According to r2SCAN, Ba at the Mg position in tetragonal magnesium fluoride has a closest barium–fluorine distance, charge state +1 of 2.39 angstrom, a Ba displacement from the ideal lattice site, charge state +1 of 0.39 angstrom, a closest barium–fluorine distance, charge state 0 of 2.37 angstrom and a Ba displacement from the ideal lattice site, charge state 0 of 0.23 angstrom.

According to PBEsol, the band of the rock of CH3 bonded to Si (mixed with the bend of OH bonded to two Al; 4 modes per cell) at the reacting site before the step O-H* + O-SiMe2(NMe2)* → (O)2SiMe2* + HNMe2 (earlier: SiMe2(NMe2)2 binds at O-H and loses NMe2 as HNMe2) on hydroxylated α-Al2O3(0001), with 15.3 bridging OH per nm² (1.4 nm² cell) (remark: such values missed their lab check in r2SCAN+rVV10) has an ω_harm (intensity-weighted mean) of 771 cm⁻¹.

According to ωB97M-V/C-PCM//B3LYP-D4, the aqueous Si(OH)F2-CH2SiH3 + NH2O⁻ reaction (Si-C bond broken, SiC or SiCO cluster model) (plus 3 explicit H2O, etchant conc. 1 M, proceeding associatively) (remark: this method missed its lab check) has a ΔG‡ at 25 °C (maximum rise in G from the reactants or any prior on- or off-path minimum) of 123.2 kJ mol⁻¹ and a lg(k/s⁻¹) per bond from Eyring theory at 25 °C and c(etchant) = 1 mol/L of -8.8.

According to r2SCAN, a pair made of Y at the Zr position and an interstitial H atom in zircon-type ZrSiO4 (net charge 0 e) has an atoms-in-molecules (AIM) charge of one oxygen atom 1.2 Å from the defect's center of -1.50 e, an atoms-in-molecules (AIM) charge of one oxygen atom 1.8 Å from the defect's center of -1.51 e, an atoms-in-molecules (AIM) charge of one oxygen atom 2.2 Å from the defect's center of -1.50 e, an atoms-in-molecules (AIM) charge of one oxygen atom 2.3 Å from the defect's center of -1.51 e, an atoms-in-molecules (AIM) charge of one silicon atom 2.3 Å from the defect's center of 3.18 e and an atoms-in-molecules (AIM) charge of one silicon atom 2.8 Å from the defect's center of 3.18 e.

At the PBEsol ΔSCF on r2SCAN+rVV10 geometries level, a C atom (bonded to 2 C and N) of intact adsorbed aniline on pristine Si0.5Ge0.5(100) with buckled dimers in a p(2×2) arrangement (surface coverage 0.82 nm⁻²) (remark: one random arrangement of the alloy; less sure, as electrons probably drifted into a level that the hole pulls down) shows a binding energy Eb of the carbon 1s level with respect to the vacuum level of the surface without adsorbates (calibrated to one measured line) of 291.31 eV.

According to PBEsol, monoclinic (P21/c) Hf0.75Zr0.25O2 with Al on 6.25% of the cation sites and compensating vacancies on 1.56% of the O sites (stress-free, one quasi-random Hf23Zr7Al2O63 cell) (remark: not checked against measurements) has an ε∞ (mean) of 4.91.

At the HISS level, N replacing one Si atom near the interface of the HfO2/Si(001) stack after H addition (at a depth of 1.8 Å in Si, measured from interface 1 between its upper (001) face and HfO2) (remark: one site in one model; one charge is only metastable; includes a wider rearrangement of the stack; its depth differs with its charge; the same calculation in HSE06 missed its lab check) shows a thermodynamic charge-state transition energy (0/-2) from the top of the silicon valence band of 1.60 eV.

At the r2SCAN with HSE06 band edges level, Sr at the Ga position in gallium phosphide (remark: not converged with the cell's size; this method missed its lab check) shows a (+/0) level relative to the valence band maximum of 0.26 eV and a (+/0) level's depth below the conduction band minimum of 2.00 eV.

According to r2SCAN, an O atom (bonded to 1 In, 2 Ga and 1 Zn; to 1 In and 2 Ga without the defect; 3.69 Å from the defect) at interstitial H (charge -1; as a hydroxyl; nearest metals Ga at 2.5 Å, In at 2.7 Å, In at 2.8 Å, In at 3.0 Å and Ga at 3.0 Å) in amorphous indium gallium zinc oxide with an atomic ratio of In:Ga:Zn = 2:3:1 (remark: such values missed their lab check; a learned potential made the glass; it may ionize in a larger cell; metals trap two of the electrons, and in HSE06 such forms are almost never as stable as charge +1) has a C_Q(¹⁷O) of 2.09 MHz and an EFG asymmetry parameter η of 0.66.

According to LC-ωPBE-D3(BJ)/SMD//B3LYP-D4, aqueous H2O2/F⁻ oxidation of the Si-H bond, with Si(SiH3)2(OH)-H as a cluster model of silicon (3 extra waters included explicitly, relative to the preassociated etchant at 1 M, multistep oxidation path) (remark: this method missed its lab check; the change with temperature is unreliable) has a decadic logarithm of the Eyring–Polanyi rate per bond in s⁻¹ at 80 °C with the pre-formed etchant complex at 1 mol dm⁻³ of -5.7.

According to r2SCAN, interstitial Mo in rutile GeO2 in P42/mnm (remark: the spin is unsure; a lower state may be missing) has a Mo local moment for q = +2 (PAW sphere) of 1.72 μ_B.

At the r2SCAN on HSE06 geometries level, vanadium at the B position in cubic boron nitride (charge +1, spin 1/2, about D2d symmetry, nucleus: B with 4 N at 1.53 to 1.57 Å, 2.63 Å from the atom with the most spin, mean of 8 alike) (remark: in a test radical the isotropic part was over 25% off the all-electron value) shows an a_iso(¹¹B) of 13.4 MHz and a dipolar hyperfine coupling T of ¹¹B (A∥ = a_iso + 2T) of 1.71 MHz.

At the DD-PBE0 on HSE06 geometries level, a pair made of Li at the Al position and S at the N position in aluminum nitride (charge +2, spin 3/2, about C3v symmetry, nucleus: N with 3 Al at 1.90 to 1.94 Å and 1 Li at 2.05 Å, with the most spin, mean of 3 alike) (remark: the ground state is unsure) shows a ¹⁴N isotropic hyperfine coupling constant of 7.20 MHz, an axial part b of the ¹⁴N hyperfine interaction (A∥ = a_iso + 2b) of 11.9 MHz, an e²Qq/h (¹⁴N) of 5.44 MHz and a Voronoi spin population of the atom of 0.753 electrons.

According to RPBE ΔSCF on r2SCAN+rVV10 geometries, a C atom (bonded to O and 3 C; one of 4 alike) of intact adsorbed Hf(OtBu)4 on clean Cu(111) (surface coverage 0.67 nm⁻²) (remark: not checked against measurements; a charge-transfer final state, so the main line may lie higher) has a core-level C 1s binding-energy shift (relative to C bonded to O and 3 C in gaseous Hf(OtBu)4, after adding the adsorbate-free surface's work function) of -0.33 eV.

At the r2SCAN level, a pair made of a substitutional As impurity and an interstitial N atom in silicon (total magnetic moment 0 μB for q = +2 and 1 μB for q = +1) (remark: one charge is never the lowest (negative U); the pair isn't bound at some charges; one charge would lose its carrier to a band; such energies were too low in their lab check) shows a vertical emission energy for radiative capture of an electron by the defect in charge state +2 of 0.71 eV and a Franck-Condon photoionization energy for hole release from charge +2 of 0.06 eV.

At the RPBE level, a single Os adatom on clean TiN(100) (remark: the same calculation in r2SCAN+rVV10 missed its lab check on barriers; the program warned about an electronic state) shows a lowest hopping diffusion barrier of 0.752 eV.